{"compound": "densified a-SiO₂", "system": "one CO2 molecule, TS geometry at one supercell's bottleneck, ringed by 9 Si and 9 O atoms and centred 1.95 Å from the nearest atom of the empty host, with a closest C–O contact of 2.35 Å", "method": "r2SCAN+rVV10", "remark": "the glass is a bond-switching model", "harmonic wavenumber of the guest with the glass held still (highest mode) [cm-1]": 2420, "harmonic wavenumber of the guest with the glass held still (2nd highest mode) [cm-1]": 1350, "harmonic wavenumber of the guest with the glass held still (3rd highest mode) [cm-1]": 620, "harmonic wavenumber of the guest with the glass held still (4th highest mode) [cm-1]": 590, "harmonic wavenumber of the guest with the glass held still (5th highest mode) [cm-1]": 320, "harmonic wavenumber of the guest with the glass held still (6th highest mode) [cm-1]": 250}
{"compound": "organosilicate glass (SiCOH) with CH3/Si = 2/3 (Si₂₇C₁₈O₄₅H₅₄ model)", "system": "one H2 molecule, static geometry at the minimum-energy site of one simulation cell, centre 2.75 Å from the closest atom of the guest-free glass, closest contact H···H = 2.59 Å", "method": "r2SCAN+rVV10", "remark": "the glass is a bond-switching model", "harmonic wavenumber of the guest with the glass held still (highest mode) [cm-1]": 4370, "harmonic wavenumber of the guest with the glass held still (2nd highest mode) [cm-1]": 220, "harmonic wavenumber of the guest with the glass held still (3rd highest mode) [cm-1]": 190, "harmonic wavenumber of the guest with the glass held still (4th highest mode) [cm-1]": 160, "harmonic wavenumber of the guest with the glass held still (5th highest mode) [cm-1]": 140}